DFT results

Formula & System & Functional & Remark & Quadrupole coupling C_Q of ¹⁷O [MHz] \\
\hline
InGaZnO$_{4}$ quenched into the amorphous state at 270 K ps⁻¹ & O atom (bonded to 1 In and 2 Ga; 3.67 Å from the defect) at an O vacancy (charge 0; the missing O was bonded to 1 Ga and 2 Zn; nearest metals Ga at 1.5 Å, Zn at 1.7 Å, Zn at 1.9 Å, Ga at 2.7 Å and Ga at 2.7 Å) & HSE06 on r²SCAN geometries & such values missed their lab check; a learned potential made the glass; includes a lasting rearrangement of the glass & 5.82 \\